Calculated properties

[HSE06 hybrid DFT] TaSi3C4 (Amm2): D(E) averaged from about 0.2 eV below to about 0.2 eV above EF = 0.176 states/eV per atom
[DFT (PBEsol)] SnSb3 (R-3m): D(E) averaged from about 0.2 eV below to about 0.2 eV above EF = 0.380 states/eV per atom
[DFT (PBEsol)] ZrHfSiGe (Pmmm), on the lattice of ZrTiSiGe: D(E) averaged from about 0.2 eV below to about 0.2 eV above EF = 0.385 states/eV per atom, mean Fermi speed = 5.430 10⁵ m/s
[r2SCAN meta-GGA] AlHfTi2N4 (P2/m): D(E) averaged from about 0.2 eV below to about 0.2 eV above EF = 0.374 states/eV per atom
[mBEEF] MgGaB4 (P6/mmm): D(E) averaged from about 0.2 eV below to about 0.2 eV above EF = 0.123 states/eV per atom
[r2SCAN meta-GGA] Co2Cu (I4/mcm): D(E) averaged from about 0.2 eV below to about 0.2 eV above EF = 0.896 states/eV per atom, spin polarization near the Fermi level = -68.08 %, largest on-site spin moment = 1.966 μ_B
[DFT (PBEsol)] Nb3CAs (Cmcm): D(E) averaged from about 0.2 eV below to about 0.2 eV above EF = 0.544 states/eV per atom, GH = 82.85 GPa, Young's modulus E in the Hill approximation = 220.2 GPa, VRH Poisson's ratio = 0.329, polycrystalline longitudinal elastic wave velocity vl = 6.231 km s⁻¹, polycrystalline transverse sound velocity = 3.146 km s⁻¹
[r2SCAN+rVV10] CdPtSn (F-43m): D(E) averaged from about 0.2 eV below to about 0.2 eV above EF = 0.377 states/eV per atom, mean Fermi speed = 11.20 10⁵ m/s